Calculated properties

Task: estimate the PBEsol result for ordered Ta0.5Nb0.5P (space group P-6m2, hexagonal).
Answer: enthalpy of formation -1.1 eV per atom

Q: What does MACE-MPA-0 (machine-learned potential) give for WSbBr (space group P-6m2, hexagonal) (remark: doubtful: it includes the strain energy of another functional's geometry)?
A: The enthalpy of formation is 0.3 eV per atom.

Task: estimate the r2SCAN+rVV10 result for VReS2Te2 (space group Pm) (remark: doubtful: it includes the strain energy of another functional's geometry).
Answer: enthalpy of formation -0.4 eV per atom

Q: What does MACE-MPA-0 (machine-learned potential) give for Ti2CN (space group R-3m, rhombohedral)?
A: The enthalpy of formation is -1.3 eV per atom.

Q: What does PBEsol give for Sn4ZrGe5 (tin zirconium germanide) (space group R3m, rhombohedral)?
A: The enthalpy of formation is 0.2 eV per atom.

Task: estimate the PBEsol result for Cs2Ba2Cl5Br (space group Cmmm).
Answer: enthalpy of formation -2.3 eV per atom

Task: estimate the PBE result for BaMnSb2 (barium manganese antimonide) (space group I4/mmm, tetragonal) (remark: doubtful: it includes the strain energy of another functional's geometry).
Answer: enthalpy of formation -0.5 eV per atom

Task: estimate the SevenNet-l3i5 (machine-learned potential) result for Sr2TiSnO6 (strontium titanium tin oxide) (space group P4/mmm, tetragonal).
Answer: enthalpy of formation -2.7 eV per atom

Q: What does PET-OMAD-S (machine-learned potential) give for SrHCl (space group P63/mmc, hexagonal)?
A: The enthalpy of formation is -1.6 eV per atom.

Task: estimate the PBEsol result for ZnIn2Se4 (zinc indium selenide) (space group Aem2, orthorhombic).
Answer: enthalpy of formation -0.6 eV per atom

Task: estimate the MACE-MPA-0 (machine-learned potential) result for AgCuAl2 intermetallic (space group P4/mmm, tetragonal).
Answer: enthalpy of formation -0.1 eV per atom

Task: estimate the LDA result for NbTiWSi6 (space group P2) (remark: doubtful: it includes the strain energy of another functional's geometry).
Answer: enthalpy of formation -0.6 eV per atom